monoclinic ordered SrSn0.5Ge0.5 [No. 11] by r²SCAN → resistivity times mean free path along worst axis 79.4 ×10⁻¹⁶ Ω m²
La3RuAg2 [P2/m] by r²SCAN → resistivity times mean free path along worst axis 16.9 ×10⁻¹⁶ Ω m²